DFT results

reaction CClBrI$_{2}$(g) + e⁻ → CBrI$_{2}$⁺(g) + Cl(g) + 2e⁻ by B2GP-PLYP-D3(BJ)//ωB97X-D3(BJ) (remark: this method's mean absolute error is over its lab check's limit) => thermodynamic energy threshold E$_{thr}$ at 0 K 10.26 eV
HfZrO4 (space group Cmmm), C on Hf's site by DD-RSH-CAM => nearest-neighbor C-O distance (charge state +4) 1.26 Å, C displacement from the ideal lattice site, charge state +4 1.26 Å, nearest-neighbor C-O distance (charge state +1) 1.27 Å, C displacement from the ideal lattice site, charge state +1 1.23 Å, nearest-neighbor C-O distance (charge state 0) 1.28 Å, C displacement from the ideal lattice site, charge state 0 1.23 Å
Al_Sc substitutional defect at the Al$_{3}$Sc(111)/Ru(0001) coincidence-lattice interface, one antisite atom per 0.87 nm², matched at 3:13 surface cells, rotated by 16.1°, Ru strained by 2.7% and 2.7% by r²SCAN (remark: not checked against measurements; an idealized interface, with no sites tried inside the Ru; the conductor would break within itself first) => free-surface segregation energy from a substitutional site in bulk Al3Sc (negative if bound) (antisite atom on the Ru fracture surface) -0.68 eV
indium gallium oxide (amorphous, 2 In per 1 Ga), In atom (bonded to 6 O; 3.97 Å from the defect) at interstitial H (charge +1; as a hydroxyl; nearest metals Ga at 2.4 Å, In at 2.7 Å, Ga at 2.8 Å, Ga at 3.0 Å and In at 3.2 Å) by r²SCAN (remark: such values missed their lab check, which had only other elements; a learned potential made the glass) => nuclear quadrupole interaction constant C_Q(¹¹⁵In) 309 MHz, EFG asymmetry parameter η 0.15